[DFT-r2SCAN] amorphous Ga-Zn oxide (Ga:Zn = 1:2), Ga atom (neighbours O at 1.80, 1.84 and 1.87 Å; nearest metal Zn at 2.89 Å; 1.73 Å from the defect) with the most spin in its sphere at an O vacancy (charge +1; the missing O was bonded to 2 Ga and 1 Zn; nearest metals Ga at 1.7 Å, Zn at 1.9 Å, Zn at 2.5 Å, Ga at 3.2 Å and Zn at 3.6 Å) (remark: not checked against measurements; a learned potential made the glass; this method's Ga and In couplings were 30 to 70% too small in two measured radicals; the isotropic part lacks core polarization; this form is never the stable one in HSE06): ⁶⁹Ga Fermi-contact hyperfine constant = 1353 MHz, smallest-magnitude principal value of the ⁶⁹Ga hyperfine tensor = 1289 MHz, intermediate-magnitude principal component of the gallium-69 hyperfine interaction = 1290 MHz, ⁶⁹Ga hyperfine principal value (largest in magnitude) = 1480 MHz